r²SCAN run on Nb-Cu compound Nb3Cu (Cmmm, orthorhombic) finished: transverse speed of sound in a polycrystal = 2.366 km/s, elastic Debye temperature = 312.1 K
PBEsol run on Y2SSe2 (C2/m, monoclinic) finished: transverse speed of sound in a polycrystal = 2.587 km/s, elastic Debye temperature = 285.5 K
HISS run on AcLuTe3 (Cmcm) finished: transverse speed of sound in a polycrystal = 1.859 km/s, elastic Debye temperature = 189.6 K
PET-MAD-S 1.6 (machine-learned potential) run on Ac4AsPH4Br2 (C2/m) finished: transverse speed of sound in a polycrystal = 2.187 km/s, elastic Debye temperature = 253.5 K
SevenNet-0 (machine-learned potential) run on Au2Al2Se3S (P1, triclinic) finished: transverse speed of sound in a polycrystal = 1.750 km/s, elastic Debye temperature = 208.7 K
PBEsol run on cesium rubidium hafnium bromide CsRbHfBr6 (I-4, tetragonal) finished: transverse speed of sound in a polycrystal = 1.153 km/s, elastic Debye temperature = 117.9 K
PBEsol run on cadmium mercury zinc sulfide CdHgZn3S5 (Imm2, orthorhombic) finished: transverse speed of sound in a polycrystal = 2.215 km/s, elastic Debye temperature = 266.8 K
SevenNet-l3i5 (machine-learned potential) run on Lu4O4HF3 (Pm, monoclinic) finished: transverse speed of sound in a polycrystal = 2.573 km/s, elastic Debye temperature = 370.5 K
PET-MAD-S 1.6 (machine-learned potential) run on Cd6Se3TeS2 (P31m, trigonal) finished: transverse speed of sound in a polycrystal = 1.640 km/s, elastic Debye temperature = 180.0 K
HSE06 run on Sr-Y-Al compound SrYAl2 (Amm2, orthorhombic) (remark: doubtful: it relaxed to a cell whose proportions differ from the given one's by over 8%) finished: transverse speed of sound in a polycrystal = 2.890 km/s, elastic Debye temperature = 309.0 K
PET-OMat-S (machine-learned potential) run on La2Fe2MnRhSi4 (C222, orthorhombic) finished: transverse speed of sound in a polycrystal = 3.181 km/s, elastic Debye temperature = 410.6 K
HSE06 run on Hf-Pt-Co compound Hf4PtCo (P4/mmm, tetragonal) finished: transverse speed of sound in a polycrystal = 2.252 km/s, elastic Debye temperature = 279.7 K
r²SCAN run on Fe-Pb compound FePb2 (I4/mcm, tetragonal) finished: transverse speed of sound in a polycrystal = 1.516 km/s, elastic Debye temperature = 177.7 K
PET-MAD-S 1.6 (machine-learned potential) run on ordered In0.8Al0.2N (Imm2, orthorhombic) finished: transverse speed of sound in a polycrystal = 3.204 km/s, elastic Debye temperature = 438.2 K
PBEsol run on InAl3As2Sb2 (R3m, rhombohedral) finished: transverse speed of sound in a polycrystal = 2.597 km/s, elastic Debye temperature = 286.0 K
PBEsol run on Pt-Pd-Zn compound PtPd2Zn (Pmmm, orthorhombic) finished: transverse speed of sound in a polycrystal = 1.938 km/s, elastic Debye temperature = 268.4 K